First-principles data

HSE06 gives the (100) face of trirutile O$_{6}$V$_{2}$W (7.0 Å thick) (remark: doubtful: the run may have ended in a false, metastable or unconverged electronic or spin state) a maximum site-projected spin moment of 1.593 μB.
TM gives the (110) surface of RhAuCu2 in P4/mmm (7.8 Å film) an electronic DOS in a window of about ±0.2 eV centered on the Fermi energy of 1.213 states/eV per atom.
LDA predicts that a Nb dopant on a Hf site (12-fold site) in trigonal As$_{2}$GeHf$_{6}$ in P31m (sublattice concentration 1/18) (remark: doubtful: it includes the strain energy of another functional's geometry) has a substitution energy E$_{sub}$ of 0.44 eV.
r2SCAN gives a Ru dopant on a Rh site in trigonal manganese rhodium phosphide (MnRhP) in P31m (sublattice concentration 1/9) an electronic DOS in a window of about ±0.4 eV centered on the Fermi energy of 0.446 states/eV per atom, a spin polarization near the Fermi level of -37.70 %, a total magnetic moment per cell of 30.25 μB and a maximum site-projected spin moment of 3.724 μB.